| Compound | Symmetry | Theory | Result |
|---|---|---|---|
| CaYb(CN2)I2 | Cm | r2SCAN+rVV10 | energy above hull 23 meV/atom; cohesive energy 4.87 eV/atom; density 4.80 g/cm³; formation energy with spin-orbit coupling -1.322 eV/atom |
| Ti2PtCu | I4/mmm | r2SCAN | mean Bader basin volume (Ti) 10.5 Å³; mean Bader basin volume (Pt) 23.4 Å³; mean Bader basin volume (Cu) 14.8 Å³ |